Simulation summary

When the Cr(Ta) defect in trigonal TaSi2 (tantalum silicide) [#151] (1 in every 9 substituted) is calculated with DFT-PBEsol, the DOS near E_F (about ±0.4 eV) is 0.323 states/eV per atom.
When the B(Al) defect in orthorhombic In3Ga3Al2P8 (indium gallium aluminum phosphide) [#16] (1 in every 4 substituted) is calculated with DFT (LDA) (remark: doubtful: it includes the strain energy of another functional's geometry), the substitution energy E_sub is 1.74 eV.
We ran r²SCAN-L on a neutral Zr vacancy in Hf3ZrC2Te2 [P3m1] (32-atom cell, from the pure elements) (remark: doubtful: it includes the strain energy of another functional's geometry) and found that its E_form is 3.43 eV.
We ran DFT (LDA) on rhombohedral In3Se2 (indium selenide) [#166] and found that its DOS near E_F (about ±0.4 eV) is 0.279 states/eV per atom.
When tetragonal MgLi2SiSe4 [#121] is calculated with PET-OMat-S (machine-learned potential), the B_0 is 35 GPa.
When the neutral V(Na) defect (3-fold site) in triclinic Na3MgHP2O8 [#2] (supercell size: 45 atoms) is calculated with DFT-HSE06, the calculated maximum bandgap in the neighbourhood of the Fermi energy is 6.487 eV, the calculated occupied-unoccupied gap is 0.156 eV, the total spin moment per cell is 1 Bohr magnetons and the highest spin magnetic moment among all atomic sites is 0.162 Bohr magnetons.
We ran DFT-r2SCAN on tetragonal Y4AsTe3 [#139] and found that its formation energy per atom is -1.63 eV per atom.
We ran MACE-MPA-0 (machine-learned potential) on the P(Ge) defect (site 2 of 6) in monoclinic Ge6Si5C [#6] (1 in every 12 substituted) and found that its substitution energy E_sub is -0.43 eV.
When Lu4ZrTi3O14 [R-3m] is calculated with DFT-PBEsol (remark: doubtful: the cell and its end members may not have kept one structure), the ΔH_mix relative to Lu2Ti2O7 (Fd-3m) and Lu2Zr2O7 (Fd-3m) is 0.781 meV per atom.
We ran MACE-MPA-0+D3(BJ) (machine-learned potential) on the Te(Se) defect (next to 1 In) in trigonal YInSe3 (yttrium indium selenide) [#156] (1 in every 27 substituted) and found that its substitution energy E_sub is 0.87 eV.
We ran DFT-r2SCAN on the neutral V(Hf) defect in orthorhombic ScHfPt4Si2 (scandium hafnium platinum silicide) [#38] (supercell size: 32 atoms) and found that its DOS near E_F (about ±0.4 eV) is 0.314 states/eV per atom.
When tetragonal GeSiC(110) surface [#109] (film 4.7 angstroms in thickness) is calculated with DFT-HSE06, the CBM depth below vacuum is 2.90 eV.
We ran DFT-HSE06 on a (100) film of BaZn2InSn (about 9 Å thick (on the ordered crystal's own axes), with Ga for the outermost In) and found that its workfunction is 3.45 eV.
When the (10-10) surface of rhombohedral Rb2CdSnCl6 (rubidium cadmium tin chloride) [#148] (film 6.6 angstroms in thickness) is calculated with DFT-r2SCAN, the surface energy σ is 0.17 J/m2.
We ran PBEsol+SOC on S substituting for Br (3-fold site) in NaIBr3 [P-1] (1 in 18) and found that its total spin moment per cell is 0.972 Bohr magnetons, its highest spin magnetic moment among all atomic sites is 0.310 Bohr magnetons and its maximum absolute local orbital moment is 0.026 Bohr magnetons.
When monoclinic intermetallic Ca2Au2Al(100) surface [#15] (film 19.7 angstroms in thickness) is calculated with r²SCAN+SOC (remark: doubtful: it includes the strain energy of another functional's geometry), the surface energy σ is 0.69 J/m2.
When the neutral He(i) defect in tetragonal intermetallic Sr2AuAg3Al4 [#115] (30-site supercell, all Δμ = 0 relative to the elemental phases) is calculated with DFT-PBEsol, the E_form is 1.41 eV.
We ran optB88-vdW on the Mg(Bi) defect (site 1 of 2) in rhombohedral Bi3Se4 (bismuth selenide) [#166] (1 in every 12 substituted) (remark: doubtful: it includes the strain energy of another functional's geometry) and found that its substitution energy E_sub is -2.12 eV.
We ran DFT-PBEsol on the neutral V(Cd) defect (site 2 of 2) in rhombohedral CdSbO3 [#146] (supercell size: 30 atoms) (remark: doubtful) and found that its total spin moment per cell is 0.250 Bohr magnetons and its highest spin magnetic moment among all atomic sites is 0.036 Bohr magnetons.
We ran vdW-DF on the (11-20) surface of Sr2P [R-3m] (4.5 Å film) (remark: doubtful: it includes the strain energy of another functional's geometry) and found that its surface energy σ is 0.63 J/m2.
We ran sX-LDA on the (11-20) surface of NaCd4P3 [R-3m] (8.6 Å film) and found that its ionization energy is 4.94 eV.
When tetragonal intermetallic Fe2ZnAl [#119] is calculated with mBEEF, the total magnetic moment per atom is 1.23 μB per atom.
We ran DFT-PBEsol on the neutral V(Ba) defect (next to 8 Au and 4 Ge) in orthorhombic Ba2Au3Ge (barium gold germanide) [#25] (24-site supercell, all Δμ = 0 relative to the elemental phases) and found that its E_form is 2.95 eV.
In the lab, bulk CdS (wurtzite, P63mc) shows a band gap of 2.5 eV (bulk). We ran mBEEF on the (11-20) surface of rhombohedral CdS (cadmium sulfide) [#160] (film 10.3 angstroms in thickness) and found that its calculated min. direct gap is 2.279 eV.